First-principles data

Compound  Symmetry  System  experimental value  Method  Remark  Result
alpha-quartz germanium dioxide  P3$_2$21  (0001) surface plane, 7.5 Å film  bulk GeO2 (hexagonal, quartz type, P3121): band gap = 6.6 eV  HSE06@PBE  -  theoretical band gap E$_g$ 4.75 eV
alpha-silicon nitride  -  S replacing N (site 4 of 4), 1 in 16  -  r²SCAN+D3(BJ)  -  M$_{tot}$ per cell 0.922 μB; highest spin magnetic moment among all atomic sites 0.071 μB
Sn$_3$Ge$_5$  R3m  neutral F at an interstitial site, 32-atom cell  -  r2SCAN meta-GGA  -  mean density of states in a window of roughly ±0.4 eV centred on E$_F$ 0.102 states/eV per atom
ditantalum silicide  I4/mcm  neutral Si antisite on the Ta site, 24-atom cell  -  DFT (PBE)  -  mean density of states in a window of roughly ±0.4 eV centred on E$_F$ 0.582 states/eV per atom
In$_3$GaN$_4$  Cm  (010) surface plane, 7.0 Å film  -  r2SCAN meta-GGA  doubtful: it includes the strain energy of another functional's geometry  E$_{surf}$ 1.44 J/m2
Cd$_2$SeS  P$\bar{4}$m2  -  -  WC  -  conduction-band effective mass 0.07 m_e
InGa$_2$P$_3$  Imm2  (010) surface plane, 5.9 Å film  -  DFT (PBE)  -  ionization potential 5.21 eV
Zr$_3$Ga$_2$  P4/mbm  (100) surface plane, 10.9 Å film  -  RPBE  doubtful: it includes the strain energy of another functional's geometry  E$_{surf}$ 1.82 J/m2
PtNiGeSi  P2$_1$/m  -  -  DFT (PBE)  -  volume per atom 14.6 Å³ per atom
L12 Fe$_3$Pt  Pm$\bar{3}$m  (111) surface plane, 8.6 Å film  -  DFT (PBE)  -  vacuum work function 4.82 eV
cubic gallium phosphide  -  (110) surface plane, 5.8 Å film  ionisation energy = 5.98 eV (single crystal, (110) face, 1x1 surface)  DFT (PBE)  -  ionization potential 5.41 eV
CoNi$_3$Si$_8$  Cmmm  neutral vacancy on the Ni sublattice (site 2 of 2), 24-atom cell, from the pure elements  -  PET-OMat-S (machine-learned potential)  -  ΔE$_f$ 2.60 eV
Al$_4$As$_3$Sb  Cm  (010) surface plane, 8.3 Å film  -  DFT (PBE)  -  conduction band minimum below the vacuum level 4.17 eV
SnSi$_5$C$_6$  Cm  neutral vacancy on the C sublattice (site 5 of 6), 24-atom cell  -  r2SCAN meta-GGA  -  mean radial shift ⟨Δr⟩ of the defect's first neighbours (negative if inward) 0.063 Å; max. displacement of host atoms 0.074 Å
CeLaFe$_2$Si$_2$  P4mm  Sr replacing La, 1 in 4  -  DFT (PBEsol)  -  energy of substitution 1.06 eV
Ti$_2$CN  Pmm2  -  -  r2SCAN meta-GGA  doubtful  mean density of states in a window of roughly ±0.4 eV centred on E$_F$ 0.593 states/eV per atom